Simulation summary

When LiBaSb (P-6m2) is calculated with PBEsol, the min. optical phonon freq. at Γ (imag. as negative) is 75.28 cm^-1.
We ran HSE06 on rutile RuO$_2$ (+3% (110) biaxial strain, out-of-plane dimension fixed) and found that its min. optical phonon freq. at Γ (imag. as negative) is 197.2 cm^-1.
We ran HSE06 on AlZr$_3$Ti$_2$ intermetallic (P4/mmm, no. 123) and found that its min. optical phonon freq. at Γ (imag. as negative) is 95.83 cm^-1.
We ran PET-OMAD-S (machine-learned potential) on Mg$_3$Zn$_2$SeTe$_4$ (R3m, no. 160) and found that its min. optical phonon freq. at Γ (imag. as negative) is 24.35 cm^-1.